We ran PBEsol ΔSCF on r2SCAN+rVV10 geometries on a surface Hf atom (bonded to 6 O, and to O of the adsorbate; 1.6 Å below the adsorbate-free surface's top heavy atom) beside the adsorbed product of the step O-H* + O-Hf(OH)3* → (O)2Hf(OH)2* + H2O (earlier: HfCl4 binds at O-H and loses Cl as HCl, then H2O replaces the grafted group's Cl with OH, releasing HCl (three times)) on OH-terminated m-HfO2(-111) (terminal OH: 2.3 nm⁻², bridging OH: 2.3 nm⁻²) (adsorbed at a surface density of 0.76 × 10¹⁴ per cm²) (remark: its lab check passed, but had no case like this; the product may have lower forms; less sure for a transition metal in a compound) and found that its Hf 4f7/2 binding energy shift relative to the substrate peak is 0.28 eV.